DFT results

amorphous InGaZnO4 of low density (4.75 g/cm³), O atom (neighbours Zn at 1.83 Å (which has 3 O), In at 2.15 Å (6 O), In at 2.20 Å (6 O)), defect-free, quenched sample 8, 1 eV broadening, energy scale calibrated to ZnO's measured peak by r2SCAN with half a core hole (remark: such values missed their lab check; a learned potential made the glass) => rising-edge energy at 0.25 Mb in the O K-edge absorption spectrum 530.54 eV, center of mass of the O K-edge XAS spectrum between 528 and 548 eV 538.32 eV, oxygen K-edge absorption peak energy (1st of 4 peaks) 533.1 eV, O K-edge XAS peak position (peak 2 of 4) 537.5 eV, energy of the 3rd of 4 absorption maxima at the oxygen K edge 540.7 eV, X-ray absorption peak energy E_p (O K edge, 4th of 4 peaks) 546.5 eV